Computed values

LDA predicts that Y substituting for Zr (YZr) (next to 4 Al, 4 Pd and 4 Zr) in tetragonal Zr3Pd2Al (#123) (sublattice concentration 1/12) has a density of states within about 0.4 eV of the Fermi level of 0.923 states/eV per atom.